Simulation summary

crystal & method & longitudinal wave velocity of the polycrystalline aggregate [km/s] & v$_t$ (polycrystal) [km/s] & Debye temperature from elastic constants [K] \\
\hline
L12 Ag$_3$In & PET-OMAD-S (machine-learned potential) & 3.448 & 1.431 & 184.8 \\